| Crystal | Theory | Closest Zn separation at the diffusion saddle point (lowest-barrier hop) [Å] | Transition-state height above the clean surface's topmost atom, for the lowest-barrier hop [Å] | q_Bader at the saddle point of the easiest hop [e] | Magnitude of the adatom's Hirshfeld magnetic moment (spin only) at the easiest hop's transition state [Bohr magnetons] |
|---|---|---|---|---|---|
| individual Bi atom on the (0001) surface of Zn | r²SCAN+rVV10 | 2.70 | 2.21 | -0.15 | 0.00 |